HISS run on Ta5Mn4Fe in P4/mmm, tetragonal, (101)-oriented surface, 8.9 Å thick film finished: computed band gap E_g = 0.0 eV
DFT (LDA) run on Ba2Sn3O8 in C2/m, monoclinic finished: computed band gap E_g = 2.2 eV
HISS run on Zr2TiSi2 in P4/mbm, (100) surface, 10.2 Å film finished: electronic DOS in a window of about ±0.2 eV centered on the Fermi energy = 0.596 states/eV per atom
DFT (r2SCAN) run on Y5PtAu4 in P4/mmm, (101) surface, 13.9 Å film finished: avg. NN distance r_NN = 2.945 Å, geometric slab thickness excluding atomic radii = 13.05 Å, minimum nearest-neighbour distance = 2.764 Å